{"formula": "Rh(EtCp)(chd) adsorbed on Rh(111) precovered with 5.7 NH per nm²", "case": "1.57 nm² cell, chd: 1,3-cyclohexadiene", "xc": "optB88-vdW//rev-vdW-DF2", "remark": "the same calculation in rev-vdW-DF2 missed its lab check on clean surfaces; it binds differently on the clean surface", "change in adsorption energy from the clean surface (positive if weaker) [eV]": 0.30}
{"formula": "CH3 adsorbed on Mo(110) precovered with 2.3 (EtCp) per nm²", "case": "1.75 nm² cell", "xc": "RPBE//rev-vdW-DF2", "remark": "the same calculation in rev-vdW-DF2 missed its lab check on clean surfaces; the clean surface's cell may differ in width", "change in adsorption energy from the clean surface (positive if weaker) [eV]": 0.66}
{"formula": "C₂H₅(ad) on a Ru(0001) slab preloaded with 2.5 acac ligands per nm²", "case": "1.59 nm² cell, acac: acetylacetonate", "xc": "RPBE//rev-vdW-DF2", "remark": "the same calculation in rev-vdW-DF2 missed its lab check on clean surfaces; the clean surface's cell may differ in width", "change in adsorption energy from the clean surface (positive if weaker) [eV]": 0.28}